DFT results

## monoclinic ZrO2 (space group P2_1/c), As_i diffusion, path: the lowest for long-range travel within one plane, charge -1
GGA-PBEsol results
remark: not checked against measurements
migration barrier: 1.89 eV
migration volume (positive if pressure raises the barrier): 17.7 Å³
slope of migration energy vs. tensile biaxial strain in the (001) plane: -66 meV/%
change in migration barrier per unit tensile strain, uniaxial stress along [100]: -108 meV/%

## tetragonal MoSi2 (space group I4/mmm), vacancy-assisted Li migration, on Si's site, paired with a vacancy of Si
r²SCAN results
remark: not checked against measurements; activation energies built on it missed their lab check
migration barrier within the (001) plane: 0.45 eV
upper bound on the 3D migration barrier: 1.89 eV
maximum saddle-point energy of the dopant-moving jumps, with the lowest dopant–vacancy pair as zero: 0.05 eV